First-principles data

Calculations on Rh2LiGe (#225) with PBEsol, harmonic yield a lowest Γ-point optical phonon frequency (PBEsol, negative if imaginary) of 206 cm⁻¹, a PBEsol maximum zone-center phonon frequency without the nonanalytic term of 466 cm⁻¹, a PBEsol frequency of the softest cell-doubling mode (negative values denote imaginary modes) of 123 cm⁻¹, a most negative imaginary-mode wavenumber calculated with the PBEsol functional (0 if none) of 0 cm⁻¹, a PBEsol highest phonon frequency ω_max of 467 cm⁻¹ and a PBEsol mean phonon frequency ⟨ω⟩ of 246 cm⁻¹.
Calculations on BiTaS2 (P63/mmc) (element: Bi) with PBEsol, harmonic yield a lowest Γ-point optical phonon frequency (PBEsol, negative if imaginary) of 12 cm⁻¹, a PBEsol maximum zone-center phonon frequency without the nonanalytic term of 386 cm⁻¹, a PBEsol frequency of the softest cell-doubling mode (negative values denote imaginary modes) of 6 cm⁻¹, a most negative imaginary-mode wavenumber calculated with the PBEsol functional (0 if none) of 0 cm⁻¹, a PBEsol highest phonon frequency ω_max of 386 cm⁻¹ and a PBEsol mean phonon frequency ⟨ω⟩ of 206 cm⁻¹.
Calculations on Nb3GaC2 (R3m) with PBEsol, harmonic yield a lowest Γ-point optical phonon frequency (PBEsol, negative if imaginary) of 104 cm⁻¹, a PBEsol maximum zone-center phonon frequency without the nonanalytic term of 653 cm⁻¹, a PBEsol frequency of the softest cell-doubling mode (negative values denote imaginary modes) of 63 cm⁻¹, a most negative imaginary-mode wavenumber calculated with the PBEsol functional (0 if none) of 0 cm⁻¹, a PBEsol highest phonon frequency ω_max of 665 cm⁻¹ and a PBEsol mean phonon frequency ⟨ω⟩ of 338 cm⁻¹.
Calculations on Li2NaS (#164) (element: Na, at: M) with PBEsol, harmonic yield a lowest Γ-point optical phonon frequency (PBEsol, negative if imaginary) of 57 cm⁻¹, a PBEsol maximum zone-center phonon frequency without the nonanalytic term of 401 cm⁻¹, a PBEsol frequency of the softest cell-doubling mode (negative values denote imaginary modes) of 23 cm⁻¹, a most negative imaginary-mode wavenumber calculated with the PBEsol functional (0 if none) of 0 cm⁻¹, a PBEsol highest phonon frequency ω_max of 478 cm⁻¹ and a PBEsol mean phonon frequency ⟨ω⟩ of 235 cm⁻¹.